Computed values

[DFT-HSE06] ordered MgGe0.5Sn0.5 (I4/mmm): theoretical energy band gap = 0.00 eV
[HSE12] NbVSi (P4/nmm): theoretical energy band gap = 0.00 eV
[WC] YAuZnIn (F-43m): theoretical energy band gap = 0.00 eV
[HSEsol] Pt3Cu2Ge (Cmmm): theoretical energy band gap = 0.00 eV
[PBEsol+D4] B1 zinc monoxide, -1.5% uniaxial strain along [111]: theoretical energy band gap = 0.95 eV [observed: unstrained ZnO (hexagonal): band gap = 3.3 eV (298 K, direct, approximate)]
[DFT-HSE06] Ta4ZnGeC2 (P-6m2), on the lattice of V4ZnGeC2: theoretical energy band gap = 0.00 eV
[MS2] Sn2PbSiO8 (Cmm2): theoretical energy band gap = 0.76 eV
[LDA (VWN)] NiPtGeO6 (Cm): theoretical energy band gap = 0.72 eV
[HISS] Nb4Ta3Mo2 (P-3m1): theoretical energy band gap = 0.00 eV
[HSE12s] Ti6Ga2As (P-62m): theoretical energy band gap = 0.00 eV
[DFT-HSE06] In3Ga2As4Sb (R3m): theoretical energy band gap = 0.00 eV
[WC] W3VSi2C6 (P3m1): theoretical energy band gap = 0.00 eV